## CaHe2ZrF6 [Fm-3m], neutral He vacancy, 40-atom cell, from the pure elements
hybrid DFT (HSE06) results
remark: doubtful: it includes the strain energy of another functional's geometry
defect formation energy: -0.03 eV

## cadmium oxide (CdO) [P6_3mc], neutral H_{i} defect, 32-atom cell, O-rich
DFT (LDA) results
remark: doubtful: it includes the strain energy of another functional's geometry
defect formation energy: -0.72 eV

## Au2Sn3 [P6_3/mmc], neutral Va_{Sn} defect (4-fold site), 40-atom cell, Sn-rich
LAK results
remark: doubtful: it includes the strain energy of another functional's geometry
defect formation energy: -0.69 eV

## Hf2V3Co [R-3m], neutral Hf_{V} defect, 24-atom cell, from the pure elements
rev-vdW-DF2 results
remark: doubtful: it includes the strain energy of another functional's geometry
defect formation energy: 0.78 eV

## TiTaAl2 [P4/mmm], neutral Va_{Al} defect, 32-atom cell, from the pure elements
DFT (r2SCAN) results
defect formation energy: 3.14 eV

## Pb4CdSTe4 [P-1], neutral Pb vacancy (next to 3 S and 3 Te), 30-atom cell, from the pure elements
DFT (r2SCAN) results
defect formation energy: 1.94 eV

## Y2ScGaN4 [C2/m], neutral Y interstitial, 32-atom cell, from the pure elements
hybrid DFT (HSE06) results
remark: doubtful: it includes the strain energy of another functional's geometry
defect formation energy: 4.01 eV

## BaPd4SnP2 [P4/mmm], neutral P-on-Sn antisite, 32-atom cell, from the pure elements
r2SCAN+SOC results
remark: doubtful: it includes the strain energy of another functional's geometry
defect formation energy: 0.47 eV

## Nb5W2Mo5 [C2/m], neutral Mo vacancy (next to 2 Mo and 6 Nb), 36-atom cell, from the pure elements
hybrid DFT (HSE06) results
remark: doubtful: it includes the strain energy of another functional's geometry
defect formation energy: 3.93 eV

## In7GaSe8, neutral In vacancy (site 3 of 3) in a sheet, 32-atom cell, from the pure elements
MACE-MPA-0 (machine-learned potential) results
defect formation energy: 1.93 eV

## CaMgAl [C2/m], neutral Va_{Al} defect, 36-atom cell, from the pure elements
OFR2 results
remark: doubtful: it includes the strain energy of another functional's geometry
defect formation energy: 1.15 eV

## ScTi5Co6 [Immm], neutral Co_{Ti} defect (site 2 of 3), 24-atom cell, from the pure elements
DFT-PBEsol results
defect formation energy: 0.72 eV